DFT results

MoS₃SeW [No. 156] (under biaxial strain of -0.8% in the (0001) plane) was studied in PBE+D3(BJ), where its unit-cell edge length a equals 3.157 Å, its c-axis length equals 12.29 Å, its ρ equals 7.124 g/cc, its average distance from each atom to its closest neighbor equals 2.421 Å, its shortest bond length from Se to its first coordination sphere equals 2.523 Å and its longest Se–neighbour distance in the first coordination sphere equals 2.523 Å.
AuBi₃ [No. 225] was studied in DFT (r2SCAN), where its V/N equals 27.8 Å³ per atom.
Within DFT (r2SCAN), MoTaTiW [No. 59] (uniaxially strained by +1.5% along [100]) is found to have a V/N of 16.5 Å³ per atom.
Within revPBE+D3, RbKBrI [P4/mmm] (+1.2% biaxial strain in the (001) plane) is found to have a V/N of 48.7 Å³ per atom.
LaO₆RbZr₂ [No. 123] was studied in DFT-PBE, where its lowest ω_opt(Γ) (< 0 if imaginary) equals -87.57 cm⁻¹.
A sheet of ordered In₀.₅Ga₀.₅S was studied in PBE+D3(BJ) (remark: doubtful), where its electron affinity χ equals 4.25 eV.
Ca₂LaNbO₆ [No. 225] was studied in DFT-PBEsol (remark: without LO-TO splitting), where its highest Γ-point phonon frequency equals 855 cm⁻¹.
Within PET-OMat-S+D3(BJ) (machine-learned potential), AgAlSTe [No. 25] is found to have a lowest ω_opt(Γ) (< 0 if imaginary) of -65.99 cm⁻¹.
Within GFN1-xTB (tight binding), Co₂NiRuSi₈ [No. 12] is found to have a V/N of 14.6 Å³ per atom.
CGeSi₂ [No. 156] was studied in DFT (LDA) (remark: without LO-TO splitting), where its highest Γ-point phonon frequency equals 720 cm⁻¹.
Within DFT (r2SCAN), VHfCN [P4/mmm] (remark: doubtful: it includes the strain energy of another functional's geometry) is found to have a ΔEf of -1.14 eV/atom.
Within PET-OMat-S (machine-learned potential), ErSbO4 [I-4m2] is found to have a V/N of 15.0 Å³ per atom.